Calculated properties

We ran PBE0-D3(BJ)/SMD//B3LYP-D4 on the aqueous cleavage of the Ge-Ge bond of Ge(GeH3)(OH)F-GeH3 (a cluster model of germanium) by HF2⁻ (3 further explicit waters, etchant at 1 mol/L, associative path) (remark: this method missed its lab check; the vibrations don't confirm a saddle) and found that its G(TS1) − ΣG(isolated reactants) at 25 °C (Ge–F bond formation and 2 H transfers) is 35.2 kJ/mol.
We ran r²SCAN+rVV10 on Hf0.5Zr0.5O2 (polar orthorhombic, No. 29) doped with Ba and Ta on 3.12% and 6.25% of the cation sites respectively (fully relaxed, one Zr15Hf14Ta2BaO64 SQS, uniform switching through the tetragonal P4_2/nmc structure) (remark: this method missed its lab check; real films switch at far lower fields) and found that its forward intrinsic coercive field (maximum-slope estimate from the switching path) is 12.2 MV/cm and its intrinsic coercive field from the maximum slope of the switching path, backward is 12.4 MV/cm.
We ran PBEsol ΔSCF on r²SCAN geometries on an As_B-C_As pair in cubic boron monoarsenide (charge -1, atom: B with 1 C at 1.63 Å and 3 As at 2.07 to 2.19 Å, 1.6 Å from the defect) (remark: such values missed their lab check, which had only other elements; one k-point can split like atoms by about 0.3 eV) and found that its B 1s BE shift vs. pristine crystal is -0.29 eV.
When the W_i defect in monoclinic hafnium dioxide (total spin moment of 0 μB in the 0 charge state and 1 μB in the -1 charge state) is calculated with HSE06 (remark: the spin is unsure), the mass-weighted lattice relaxation ΔQ between the 0 and -1 charge states is 6.16 amu^½ Å and the largest atomic displacement between the 0 and -1 charge states is 0.47 Å.
When diffusion of the pair of substitutional S and a vacancy on Si sites along the coincidence interface of tetragonal WSi2(110) with Si-terminated 3C-SiC(111) (coincidence-site match of 4:9 surface cells, θ = 0.2°, SiC strain -1.7%, -2.5%) is calculated with PBEsol (remark: the same calculation in r2SCAN missed its lab check; an idealized interface), the migration barrier along [-111] is 1.82 eV, the activation energy for in-plane migration normal to [-111] is 1.82 eV, the migration barrier along the easiest direction, referenced to bulk is 0.60 eV and the migration barrier in the easiest direction minus the bulk's, plus the segregation energy is -0.55 eV.
We ran HISS on a N_O-V_Zn pair in monoclinic InGaZnO4 (indium gallium zinc oxide) (space group P2/m, no. 10) (cation-ordered structure, O site coordinated by 2 Ga + 2 Zn, average distance 2.03 Å, total magnetic moment 0 μB for q = -1 and 1 μB for q = -2, metastable configuration for q = -1) (remark: one charge is never the lowest (negative U); a lower electronic state was found; such values missed their lab check) and found that its 0 K emission peak width (FWHM) for capture of a CBM electron by the -1 charge state is 0.51 eV.
When Cl substituting for Cu at the Σ5 (310)[001] symmetric tilt grain boundary in θ-CuAl2 (areal solute density 1.1 atoms/nm²) is calculated with r2SCAN (remark: not checked against measurements; may include another fault beside the boundary), the E_seg (best site, relative to the matching site in bulk CuAl2, negative if bound) is -0.62 eV.
When an additional zinc atom in the amorphous Na2Si2O5 matrix (Fermi energy at midgap) is calculated with PBEsol on r²SCAN geometries (remark: not checked against measurements; a learned potential made the glass), the q of the most stable charge state is 2 e.
We ran r²SCAN+rVV10 on a single Bi adatom at a triangular-microfacet step edge (B step) on the (0001) face of Ti and found that its energy at the lower step edge relative to the terrace is -0.534 eV.
We ran DD-r²SCAN on Al on C's site next to Si on C's site in C (space group Fd-3m) (in its lowest form at each charge) (remark: the pair may not be bound) and found that its relaxation volume of the defect with charge 0 is 17.6 Å³, its biaxial strain coefficient of the formation energy, (001) plane, tensile strain positive, charge state q = 0 is -923 meV/%, its dE_f/dε for uniaxial stress ∥ [110] (ε > 0 in tension, q = 0, min. over orientations) is -569 meV/% and its rate of change of the formation energy with uniaxial-stress tensile strain along [110], q = 0, highest value over orientations is -344 meV/%.
We ran DD-RSH-CAM on the K_Al defect in magnesium aluminum oxide spinel (space group Fd-3m, no. 227) (remark: the host's gap may be too wide) and found that its E(-2/-1) - E_VBM is 3.47 eV and its E_CBM - E(-2/-1) is 5.76 eV.
When a free-standing (001) film of 6 cation layers cut from polar orthorhombic (Pca21) ZrO2 (polar axis c, 1×2 cell, with 2 × (OH⁻ added on the positive face and H⁺ added on the negative face), doped with 1 Sn for Zr per 53 Å² cell, dopants in the outermost cation layer at the polarization's positive face) is calculated with r²SCAN on r²SCAN+rVV10 geometries (remark: not checked against measurements; sensitive to the arrangement of H), the change in the vacuum level difference across the slab relative to the undoped slab (positively polarised face minus negatively polarised face) is 0.01 eV.
When the gas-phase oxidative-addition pathway from Ir(CH2CHCH2)(CO)2 + SiH4 to IrH(CH2CHCH2)(SiH3)(CO)2 is calculated with ωB97X-D3(BJ), the 298 K reaction entropy at 1 bar is -142.8 J/(mol K) and the ZPE correction to ΔH_rxn is 10.3 kJ/mol.
When the reaction Co(CH3N(CH3)CH2CHN(CH3)CH3)Cl2* → CoCl2* + CH3N(CH3)CH2CHN(CH3)CH3* on Co/Si-terminated CoSi2(110) is calculated with optB88-vdW//rev-vdW-DF2 (remark: this method puts whole depositions too far uphill), the energy change of the surface reaction, each species adsorbed on its own is -0.79 eV.
When oxygen vacancy in amorphous Sn–Zn–O (Sn:Zn = 1:2) (mean over sites, Fermi level at the conduction band minimum, against ½O2) is calculated with HSE06 (relaxed in HSE06) (remark: a learned potential made the glass; not checked against measurements; some of its traps are shallow in r2SCAN, and may ionise in a larger cell), the E_f (q = 0) is 3.17 eV.
When Mg solute in tetragonal Al3 Ru2 (space group I4/mmm, no. 139) (rich limits from the elemental reference phases or the onset of spontaneous vacancy formation, neglecting secondary compound phases) is calculated with PBEsol on r²SCAN geometries (remark: the same calculation in r2SCAN missed its lab check; this route is in doubt), the activation energy for Ru-vacancy-mediated diffusion at equilibrium under Ru-rich conditions, referenced to the most stable site is 6.88 eV, the Q (V_Al mechanism, equilibrium, Ru-rich, from the most stable site) is 2.93 eV, the Q (V_Ru mechanism, equilibrium, Al-rich, from the most stable site) is 3.56 eV and the activation energy for Al-vacancy-mediated diffusion at equilibrium under Al-rich conditions, referenced to the most stable site is 5.20 eV.
When one impact of a neutral 25 eV Ar atom on pristine Si0.5Ge0.5(100) in the p(2×2) asymmetric-dimer configuration (incident normally, aimed 0.1 Å from the middle of the widest space between the top atoms, path passing Ge 2.9 Å below the top at 0.51 Å and Ge 4.3 Å below the top at 1.52 Å, slab at 0 K) is calculated with PBEsol on r²SCAN geometries (remark: not checked against measurements; one trajectory, not a mean; too near zero to tell its sign), the residual energy change ΔE (relaxed slab and departed species at rest minus unperturbed slab and free projectile) is 0.02 eV.
When a Na_Cd-H_i pair in zinc-blende cadmium(II) telluride (charge 0, C3v symmetry, local vibrational mode: the 4th highest of 4, mostly of atoms other than the defect's H and Na, 2-fold degenerate) is calculated with r2SCAN (remark: may lie within the host's longitudinal optical band), the wave number within the harmonic approximation is 161 cm⁻¹.
When an additional indium atom in the amorphous Al2O3 matrix (defect charge +1, ensemble average over cells) is calculated with DD-PBE0 on r²SCAN geometries (remark: not checked against measurements; a learned potential made the glass; a lower path may be missing), the diffusion barrier for 10 Å of travel starting at the global-minimum site is 3.70 eV.
When the aqueous oxidation of the Ga-P bond of Ga(OH)2(H2O)-PH2 (a cluster model of GaP) by H2O2 (1 further explicit water, etchant at 1 mol/L, multistep oxidation) is calculated with r²SCAN-D4/SMD//B3LYP-D4 (remark: this method missed its lab check; B3LYP-D4 and ωB97M-V disagree, so the saddle may be misplaced; the metal has fewer neighbors than in many solids, so may react far more easily than its film; the metal may hold too few waters; ωB97M-V's barriers on metals are below measured ones), the largest free energy barrier at 25 °C measured from the reactants or any preceding minimum is 59.1 kJ/mol and the log10 k (Eyring, per bond, k in s⁻¹, 25 °C, 1 M etchant) is 2.4.
When the etch step (*N)SiF3 + HF(g) → *NH + SiF4(g) (HF breaking the last Si-N back bond, with a neighbouring group of the surface as the proton's relay; once the site has reacted with 2 HF) on a-Si3N4 surface model with 4.3 NH2 sites and 4.3 NH sites per nm² (reacting Si initially has nearest neighbors F at 1.57, 1.58 and 1.59 Å and N at 1.68 Å and loses its bond to the one at 1.68 Å, 1.16 nm² cell) is calculated with r²SCAN+rVV10 (remark: not checked against measurements; its edge-sharing tetrahedra may be unusually reactive; one patch of a glass that a learned potential made; one site of one small amorphous model; the reference surface relaxed to a lower form; the surface is metastable, as it has a lower form), the E(separated products) − E(separated reactants) is -0.69 eV, the final-state energy relative to the separated reactants (products still adsorbed) is -1.10 eV and the desorption energy of the gas-phase product is 0.41 eV.
When an O atom (bonded to 2 Ga and 1 Zn; to 3 Ga and 1 Zn without the defect; 3.11 Å from the defect) at an O vacancy holding one H (charge +1; as H on metal; the missing O was bonded to 3 Ga; nearest metals Ga at 1.8 Å, Ga at 2.3 Å, Ga at 3.1 Å, Zn at 3.1 Å and Ga at 3.5 Å) in amorphous ternary oxide containing gallium and zinc in a mole ratio of 5 to 1 is calculated with r2SCAN (remark: not checked against measurements; a learned potential made the glass; without the cell's charged background, about 0.2 eV higher per unit of positive charge; with the core hole its sign may differ), the initial-state O 1s core-level shift (CLS) from the mean O binding energy in the defect-free film is -0.19 eV and the O 1s binding energy shift without final-state effects, relative to the same atom in the absence of the defect is -0.03 eV.
We ran HSE06 ΔSCF on r²SCAN geometries on an O atom (neighbours Ga at 1.81 Å (which has 4 O), In at 2.10 Å (6 O), In at 2.27 Å (5 O); 3.37 Å from the defect) at an O vacancy (charge 0; the missing O was bonded to 4 In; nearest metals In at 1.8 Å, In at 1.9 Å, In at 1.9 Å, In at 3.6 Å and In at 3.7 Å) in amorphous In-Ga-Zn oxide (In:Ga:Zn = 5:1:3) (remark: not checked against measurements; a learned potential made the glass) and found that its ΔBE(O 1s) relative to the O mean in the defect-free film is -0.42 eV.
When a freestanding Hf0.5Zr0.5O2 membrane with (101) faces and 8 cation layers, derived from the polar oIII polymorph (Pca2_1) (c-axis polarization, Hf and Zr occupying alternate planes, 1×2 lateral cell, adsorbed F⁻ on the positive face and F on O sites on the negative face, each at a coverage of 1 per 74 Å²) is calculated with PBEsol on r²SCAN+rVV10 geometries (remark: not checked against measurements; includes the effect of the field from its faces' net charge; the bare film is only metastable), the energy change relative to the clean slab per surface charge pair added, with HF uptake and H2O release (negative if favourable) is -4.476 eV.
When a C_B-H_i pair in h-boron nitride (space group P63/mmc, no. 194) (at the measured lattice, charge +1, spin 1/2, about C3v symmetry, nucleus: H with 1 C at 1.20 Å, part of the defect and with the most spin) is calculated with r²SCAN on HSE06 geometries (remark: this charge is never the stable one), the ¹H isotropic hyperfine coupling constant is 450 MHz, the T(¹H) (A∥ = A_iso + 2T) is 15.0 MHz and the Voronoi spin population of the atom is 0.161 electrons.
We ran r²SCAN molecular dynamics on the recoil ejection of Mo from the surface of initially clean Mo(100) surface with S at a coverage of 1.3 × 10¹⁴ cm⁻² (Mo kicked along the outward surface normal, bonded to the surface by 9 Mo-Mo and 1 Mo-S bonds, 1.42 Å beneath the topmost atom, 0.79 nm² supercell, T = 0 K) (remark: this method missed its lab check on differences between elements' cohesive energies; may be off, as the trajectory didn't conserve energy well; r2SCAN probably overstates the slab's magnetism; it probably has to squeeze past another atom) and found that its recoil energy threshold is 7.29 eV and its ratio of the recoil energy threshold to the removal energy with atoms held fixed is 1.10.
When the gas-phase dissociative ionization e⁻ + NbF5(NCMe) → NbF5 + MeCN⁺ + 2 e⁻ (NCMe: acetonitrile) is calculated with PBE0-D3(BJ)//ωB97X-D3(BJ) (remark: not checked against measurements), the 0 K thermochemical threshold energy is 12.60 eV.
When N on O's site next to interstitial Li in β-Ga2O3 (space group C2/m) (charge 0, on the O site with 4 Ga at 1.87 to 2.07 Å, atom: N with 4 Ga at 1.86 to 1.98 Å, part of the defect) is calculated with r2SCAN, the N Bader charge q (ground state) is -1.58 e.
We ran G0W0@ωB97X-D3(BJ)//ωB97X-D3(BJ) on gaseous La(OMe)3 (name: trimethoxolanthanum) (remark: not checked against measurements) and found that its electron binding energy of occupied level 7, numbered downward from the highest with degenerate levels taken together is 20.7 eV, its electron binding energy of occupied level 8, numbered downward from the highest with degenerate levels taken together is 21.1 eV, its electron binding energy of occupied level 9, numbered downward from the highest with degenerate levels taken together is 24.9 eV, its electron binding energy of occupied level 10, numbered downward from the highest with degenerate levels taken together is 25.4 eV and its electron binding energy of occupied level 11, numbered downward from the highest with degenerate levels taken together is 29.5 eV.
When F diffusion along the Σ5 (310)[001] symmetric tilt grain boundary in fcc Cu is calculated with RPBE (remark: the same calculation in r2SCAN missed its lab check), the segregation energy relative to the most stable site in bulk Cu (negative = favourable) is -0.94 eV.
We ran r2SCAN on vacancy-mediated vanadium diffusion in cubic NiAl (nickel monoaluminide) (space group Pm-3m, no. 221) (substituting for Al, as a complex with a vacant Al site) (remark: in the lowest pair an atom of Ni has filled the Al vacancy and left its own site empty) and found that its Bader charge of V in the lowest-energy configuration is 1.09 e, its local magnetic moment on V in the most stable configuration is 0 Bohr magnetons, its relaxation volume in the lowest-energy state is -5.7 Å³, its minimum V-Ni distance in the ground state is 2.41 Å and its minimum V-Al distance in the ground state is 2.88 Å.
We ran r²SCAN molecular dynamics on one impact of a neutral 25 eV Ar atom on non-crystalline SiO2 with Si-CH3 groups at 4.1 per nm² (incident along the surface normal, on a trajectory passing 1.54 Å from the O atom 3.2 Å below the top and 1.40 Å from the O atom 5.8 Å below the top, substrate at 0 K) (remark: not checked against measurements; a longer run might end differently; one trajectory, not a mean; a learned potential made the glass) and found that its number of substrate bonds left broken is 0.00.